AgBi2Se3Cl (P21/m), (010) surface, 8.2 Å film / PBEsol / mean distance to the closest neighbouring atom: 2.645 angstrom / film thickness (nucleus to nucleus): 7.159 angstrom / minimum interatomic distance: 2.495 angstrom
Nb₅AlSn₂ (I4/mcm), (1 0 1)-oriented surface, 6.9 Å thick / r²SCAN / mean distance to the closest neighbouring atom: 2.745 angstrom / film thickness (nucleus to nucleus): 5.663 angstrom / minimum interatomic distance: 2.676 angstrom
ordered Hf₀.₅Ti₁.₅Cu (P4mm), (1 1 0)-oriented surface, 4.2 Å thick / r²SCAN / mean distance to the closest neighbouring atom: 2.483 angstrom / film thickness (nucleus to nucleus): 2.113 angstrom / minimum interatomic distance: 2.443 angstrom
Ir₄Rh₅ (I4/mmm), (1 0 0)-oriented surface, 8.1 Å thick / r²SCAN / mean distance to the closest neighbouring atom: 2.588 angstrom / film thickness (nucleus to nucleus): 6.510 angstrom / minimum interatomic distance: 2.544 angstrom
TaNbWSi₆ (Fmm2), (1 1 0)-oriented surface, 8.0 Å thick / r²SCAN / mean distance to the closest neighbouring atom: 2.483 angstrom / film thickness (nucleus to nucleus): 7.572 angstrom / minimum interatomic distance: 2.318 angstrom
AcAt3 (P63/m), (0001) surface, 7.4 Å film / HSE06 / mean distance to the closest neighbouring atom: 3.420 angstrom / film thickness (nucleus to nucleus): 5.550 angstrom / minimum interatomic distance: 3.374 angstrom
V₄W (R-3m), (10-11)-oriented surface, 10.6 Å thick / r²SCAN / mean distance to the closest neighbouring atom: 2.443 angstrom / film thickness (nucleus to nucleus): 9.504 angstrom / minimum interatomic distance: 2.263 angstrom
NbW₄Mo₂ (Fmm2), (0 1 0)-oriented surface, 8.9 Å thick / r²SCAN / mean distance to the closest neighbouring atom: 2.691 angstrom / film thickness (nucleus to nucleus): 6.901 angstrom / minimum interatomic distance: 2.660 angstrom
VRu, (110) film, about 13 Å thick, with Co for the outermost Ru / PBEsol / mean distance to the closest neighbouring atom: 2.462 angstrom / out-of-plane distance between the outermost atoms: 10.48 angstrom / substituent–host nearest-neighbor distance in the film: 2.235 angstrom
LaRu (P6₃/mmc), (11-20)-oriented surface, 4.9 Å thick / r²SCAN / mean distance to the closest neighbouring atom: 2.647 angstrom / film thickness (nucleus to nucleus): 3.075 angstrom / minimum interatomic distance: 2.422 angstrom
KBaBi (P63/mmc), (11-20) surface, 12.1 Å film / r²SCAN / mean distance to the closest neighbouring atom: 3.575 angstrom / film thickness (nucleus to nucleus): 9.535 angstrom / minimum interatomic distance: 3.418 angstrom
Sc₂SbSe (Pnma), (0 0 1)-oriented surface, 20.2 Å thick / r²SCAN / mean distance to the closest neighbouring atom: 2.681 angstrom / film thickness (nucleus to nucleus): 19.24 angstrom / minimum interatomic distance: 2.465 angstrom